Simulation summary

- Pd3S4 [Fd-3m]: r2SCAN mean imaginary dielectric constant ε₂ due to interband transitions at wavelengths of 800 to 2500 nm 33
- CuNi14Ti [P4/mmm]: r2SCAN magnetic polarization J 0.54 T, spin polarization ratio at the Fermi level -72 %
- MnTiSi [Pnma]: r2SCAN (ρλ)_max (worst transport axis) 107 ×10⁻¹⁶ Ω m²
- CsNd2CuSe4 [Cmcm]: r2SCAN+rVV10 shifted to the HSE06 gap long-wavelength refractive index 2.53, optical dielectric constant 6.41, 589 nm refractive index 2.75, static electronic birefringence 0.134, birefringence at 589 nm 0.243, direct-transition absorption onset at α = 1 × 10⁴ cm⁻¹ 2.79 eV
- BaIr3Si7 [R-3c]: r2SCAN enthalpy of formation -0.5 eV/atom
- K2SbB3O8 [P21/c]: r2SCAN slope of E_g versus pressure 69.4 meV/GPa, calculated volumetric deformation potential of the energy gap -3.71 eV, calculated a_V (lowest direct gap) -3.06 eV, bulk modulus of elasticity 53.5 GPa
- InAu4AgMg2 [R-3m]: r2SCAN minimum Mg–Au interatomic distance 2.79 Å, minimum Ag–Au interatomic distance 2.86 Å, minimum Au–In interatomic distance 2.86 Å
- Cs5AuP2 [P63/mmc]: r2SCAN+SOC r2SCAN E_g w/ SOC 0.43 eV